Computed values

DFT (LDA) gives an isolated sheet of Hf1 S3 Se3 Zr2 an ionization energy of 6.04 eV. DFT-r2SCAN gives Ga substituting for Al (site 1 of 2) in D022 VAl3 (I4/mmm) (1 in 27) a density of states within about 0.4 eV of the Fermi level of 0.246 states/eV per atom. HISS gives Ag1 W5(100) surface (Cmmm, #65) (9.1 Å film) a calculated band gap of 0.00 eV. DFT-HSE06 gives Cu1 Pd1 Sc2(110) surface (P4/mmm, #123) (9.2 Å film) a calculated band gap of 0.00 eV. rMS-RPBEl gives Ga4 Y1(100) surface (Imma, #74) (8.8 Å film) (remark: doubtful: it includes the strain energy of another functional's geometry) a surface energy of 0.88 J/m2. DFT-PBEsol predicts that Al5 Co1 Ni2 Ru2 (P4mm, #99) has a formation energy of -0.66 eV/atom. DFT-PBEsol predicts that Ag3 Mo1 S4 (Fmm2, #42) has a calculated band gap of 0.00 eV. DFT-HSE06 gives Bi2 Cd1 K4(11-20) surface (R-3m, #166) (9.1 Å film) an ionization energy of 3.30 eV.